MgCd3S3Se (P3m1), (11-20) surface, 8.3 Å film
functional: r²SCAN+SOC
remark: doubtful: it includes the strain energy of another functional's geometry
surface formation energy: 0.43 J/m²

Ba3YNb2O9 (P-3m1)
functional: OFR2
N(E) within ~0.4 eV of E_F: 0.225 states/eV per atom

manganese chromium gallium sulfide (Mn2Cr3GaS8) (R-3m), iron-for-manganese substitution, 1 out of 4
functional: hybrid DFT (HSE06)
remark: doubtful: it includes the strain energy of another functional's geometry
substitution energy: 1.05 eV

iron nickel arsenide (FeNiAs) (P-62m), cobalt-for-nickel substitution, 1 out of 9
functional: DFT (PBEsol)
remark: not the ground state
substitution energy: 0.00 eV

Fe2Ni5 (C2/c), (100) surface, 10.9 Å film
functional: DFT (PBEsol)
work function: 4.45 eV

Ti6ZnBi (Pm-3)
functional: hybrid DFT (HSE06)
N(E) within ~0.4 eV of E_F: 1.033 states/eV per atom

AlCaAsO (P63mc)
functional: SevenNet-l3i5 (machine-learned potential)
remark: without LO-TO splitting
highest Γ-point phonon frequency: 702 cm-1

beta-Sr2SiO4 (P21/c), lead-for-silicon substitution, 1 out of 4
functional: r²SCAN+rVV10
calculated largest E_g near the Fermi energy: 2.893 eV
calculated energy of the lowest unoccupied state relative to the highest occupied state: 2.893 eV